First-principles data

| Formula | Space group | Theory | Mean density of states in a window of roughly ±0.4 eV centred on EF [states/eV per atom] |
|---|---|---|---|
| Y13PbAs7Sb7 | R3 | PBEsol | 0.247 |
| Sc5Ge3 | P63/mcm | HSE06 | 0.421 |